Simulation summary

RPBE//rev-vdW-DF2 run on CH₂CH(ads) → CH₂C(ads) + H(ads) on Si-terminated NiSi₂(111) (remark: not checked against measurements) finished: reaction energy relative to isolated adsorbed species, without coadsorbate interactions = 0.73 eV
r2SCAN+rVV10 run on non-crystalline Si₂N₂O, reaction Si-N + H2O → Si-OH + H-N of one molecule with one Si-N bond, at one 1.87 Å bond picked for a low product, with the attacked Si bonded to 1 O and 3 N, and the leaving N to 3 Si at angles of 89° and 153° to the bond, before the molecule comes (remark: a learned potential made the glass) finished: Bader charge on the attacked Si atom = 3.10 e, net Bader charge on the departing N = -2.27 e
r2SCAN+rVV10//rev-vdW-DF2 run on SiH₃I_ad → SiH₂I_ad + H_ad on TiSi₂(021) (C49 phase, Si termination, axes b > c > a) (remark: the same calculation in rev-vdW-DF2 missed its lab check; it probably has a faster way to split; further bonds break past the saddle) finished: forward barrier Ea,fwd, referenced to the adsorbed reactant = 0.00 eV, saddle-point energy with respect to the gaseous reactant = -0.37 eV
PBEsol run on scandium-doped HfO₂ in the polar Pca2_1 phase, Sc on 12.5% of cation sites with compensating V_O on 3.12% of O sites, stress-free, one quasi-random Hf28Sc4O62 cell, uniform polarization reversal with the polar and spacer layers swapping roles (remark: the same calculation in r2SCAN+rVV10 missed its lab check; real films switch at far lower fields) finished: intrinsic coercive field from the maximum slope of the switching path, forward = 10.9 MV/cm, intrinsic switching field from the maximum slope of the energy path, backward = 12.0 MV/cm